## Zr2N [I41/amd], (001) surface, 11.9 Å film
MS1 results
remark: doubtful: it includes the strain energy of another functional's geometry
surface energy γ: 1.7 J/m2

## Ca₂Au₆Sb (10-10) [No. 164], 22.0-Å-thick slab
hybrid DFT (HSE06) results
remark: doubtful: it includes the strain energy of another functional's geometry
surface energy γ: 0.8 J/m2

## MgAcReO₆ (11-20) [No. 149], 10.5-Å-thick slab
hybrid DFT (HSE06) results
remark: doubtful: it includes the strain energy of another functional's geometry
surface energy γ: 0.9 J/m2

## C40 niobium disilicide (0001) [No. 180], 6.6-Å-thick slab
DFT-PBEsol results
surface energy γ: 2.5 J/m2